Computed values

1. amorphous InGaZnO4 (cooled at 270 K/ps), O atom (bonded to 2 In and 2 Ga; 3.42 Å from the defect) at an O vacancy (charge +2; the missing O was bonded to 1 In, 1 Ga and 2 Zn; nearest metals In at 2.4 Å, Zn at 2.4 Å, Ga at 2.6 Å, Zn at 3.0 Å and Zn at 3.2 Å): r2SCAN meta-GGA (remark: not checked against measurements; a learned potential made the glass; without the cell's charged background, about 0.2 eV higher per unit of positive charge; with the core hole its sign may differ) initial-state O 1s core-level binding energy shift relative to the O average in the defect-free film -0.18 eV, initial-state O 1s core-level binding energy shift relative to the same atom in the defect-free structure -0.11 eV